Simulation summary

| compound | space group | system | method | remark | result |
|---|---|---|---|---|---|
| β-Si$_3$N$_4$ | - | Al atom occupying a Si lattice site next to antisite Si on the N sublattice, N site type: 3 × Si at mean 1.73 Å, spin polarization 1 μB at q = +3 and 0 μB at q = +2, metastable minimum used for q = +3 | DFT (r2SCAN) | it has rearranged away from the named sites; one charge is never the lowest (negative U); one charge would lose its carrier to a band; from an extrapolated curve; such barriers missed their lab check, and real ones can be far lower | Marcus capture barrier (hole capture at charge +2) 0.49 eV |
| AlAs | - | antisite Al on the As sublattice, spin magnetic moments of 2 and 1 μB in charge states 0 and -1, respectively | DD-r²SCAN | such barriers missed their lab check, and real ones can be far lower | Marcus capture barrier (electron capture at charge 0) 0.48 eV; Marcus capture barrier (hole capture at charge -1) 0.78 eV |
| zinc-blende SiGe | - | P atom occupying a Ge lattice site next to a vacancy on the Si sublattice, alloy with ordered site occupancy, spin-only moment 0 μ_B at charge state +1, 1 μ_B at charge state 0 | DFT (r2SCAN) | the carrier changes its orbital on the way; one charge would lose its carrier to a band; such barriers missed their lab check, and real ones can be far lower | Marcus capture barrier (electron capture at charge +1) 1.91 eV; classical capture barrier from the configuration-coordinate curves (hole capture at charge 0) 0.03 eV; Marcus capture barrier (hole capture at charge 0) 0.03 eV |
| cubic diamond (C) | - | N interstitial defect, spin magnetic moments of 0 and 1 μB in charge states +1 and 0, respectively | HISS | such barriers missed their lab check, and real ones can be far lower | Marcus capture barrier (hole capture at charge 0) 1.42 eV |
| monoclinic HfO$_2$ | - | Ti atom occupying a Hf lattice site next to a H interstitial defect, spin magnetic moments of 1 and 2 μB in charge states -2 and -3, respectively | DFT (r2SCAN) | the pair isn't bound at some charges; one charge would lose its carrier to a band; from an extrapolated curve; such barriers missed their lab check, and real ones can be far lower | Marcus capture barrier (electron capture at charge -2) 0.22 eV |
| MgO | - | Pd atom occupying a Mg lattice site, spin magnetic moments of 0 and 1 μB in charge states +2 and +1, respectively | hybrid DFT (HSE06) | the carrier changes its orbital on the way; such barriers missed their lab check, and real ones can be far lower | Marcus capture barrier (electron capture at charge +2) 1.87 eV; classical capture barrier from the configuration-coordinate curves (hole capture at charge +1) 0.02 eV; Marcus capture barrier (hole capture at charge +1) 0.01 eV |
| β-Ga2O3 | C2/m | Au on Ga's site, on the Ga site with 6 O neighbours at a mean 2.00 Å, net spin 1 μB at charge +1 and 0 μB at charge 0 | DFT (r2SCAN) | the host also self-traps holes; such barriers missed their lab check, and real ones can be far lower | Marcus capture barrier (hole capture at charge 0) 0.03 eV |
| diamond-cubic Ge | Fd-3m | C on Ge's site next to N on Ge's site, net spin 1 μB at charge -2 and 0 μB at charge -3 | hybrid DFT (HSE06) | it has rearranged away from the named sites; one charge is never the lowest (negative U); other motions may carry the capture; depends on the cell's size; such barriers missed their lab check, and real ones can be far lower | Marcus capture barrier (hole capture at charge -3) 0.65 eV |
| corundum (Al$_2$O$_3$) | - | Re atom occupying an Al lattice site, spin magnetic moments of 1 and 2 μB in charge states +3 and +2, respectively | hybrid DFT (HSE06) | such barriers missed their lab check, and real ones can be far lower | Marcus capture barrier (hole capture at charge +2) 0.00 eV |
| ZnO | - | Ir atom occupying a Zn lattice site, spin magnetic moments of 0 and 1 μB in charge states +3 and +2, respectively | hybrid DFT (HSE06) | such barriers missed their lab check, and real ones can be far lower | Marcus capture barrier (electron capture at charge +3) 0.10 eV; classical capture barrier from the configuration-coordinate curves (hole capture at charge +2) 0.04 eV; Marcus capture barrier (hole capture at charge +2) 0.04 eV |
| wurtzite AlN | P63mc | Li on Al's site, net spin 3 μB at charge +1 and 2 μB at charge 0, in a metastable form at charge 0 | DFT (r2SCAN) | the spin is unsure; the carrier changes its orbital on the way; from an extrapolated curve; such barriers missed their lab check, and real ones can be far lower | Marcus capture barrier (hole capture at charge 0) 0.09 eV |
| α-quartz SiO2 | P3221 | C on O's site next to a vacancy of O, net spin 1 μB at charge +3 and 0 μB at charge +2, in a metastable form at charge +2 | hybrid DFT (HSE06) | one charge is never the lowest (negative U); the pair isn't bound at some charges; an unsure charge correction; one vibration describes it poorly; such barriers missed their lab check, and real ones can be far lower | Marcus capture barrier (electron capture at charge +3) 1.15 eV; classical capture barrier from the configuration-coordinate curves (hole capture at charge +2) 0.01 eV; Marcus capture barrier (hole capture at charge +2) 0.00 eV |
| zinc-blende BN | - | antisite N on the B sublattice, spin magnetic moments of 0 and 1 μB in charge states 0 and -1, respectively | DFT (r2SCAN) | a lower electronic state was found; from an extrapolated curve; such barriers missed their lab check, and real ones can be far lower | Marcus capture barrier (electron capture at charge 0) 0.11 eV |
| ceria (CeO$_2$) | Fm$\bar{3}$m | Sc atom occupying a Ce lattice site, spin magnetic moments of 3 and 2 μB in charge states +2 and +1, respectively | HISS | the same atoms are lower as another defect; the carrier changes its orbital on the way; a real capture probably passes through an excited state; such barriers missed their lab check, and real ones can be far lower | Marcus capture barrier (electron capture at charge +2) 0.77 eV; classical capture barrier from the configuration-coordinate curves (hole capture at charge +1) 0.00 eV; Marcus capture barrier (hole capture at charge +1) 0.00 eV |
| hexagonal La2O3 | P-3m1 | interstitial O, net spin 1 μB at charge +1 and 0 μB at charge 0 | HISS | one charge is never the lowest (negative U); the carrier changes its orbital on the way; such barriers missed their lab check, and real ones can be far lower | Marcus capture barrier (electron capture at charge +1) 2.50 eV |
| sinoite (Si$_2$N$_2$O) | - | P atom occupying a Si lattice site, spin magnetic moments of 0 and 1 μB in charge states -1 and -2, respectively | DFT (r2SCAN) | it has rearranged away from the named sites; one charge is never the lowest (negative U); other motions may carry the capture; from an extrapolated curve; such barriers missed their lab check, and real ones can be far lower | Marcus capture barrier (hole capture at charge -2) 1.28 eV |